a (111) superlattice of perovskite BaTiO3 and BaSnO3, 1 and 1 cation planes in turn, stress-free, space group Fm-3m by r²SCAN+rVV10 (remark: not checked against measurements) -> ECoN(Sn) 6, maximum atomic displacement of Sn relative to its ideal position 0.00 angstrom, mean distance between titanium and its coordinating neighbours 1.977 angstrom, minimum Ti bond distance d_min 1.977 angstrom, ECoN(Ti) 6, maximum atomic displacement of Ti relative to its ideal position 0.00 angstrom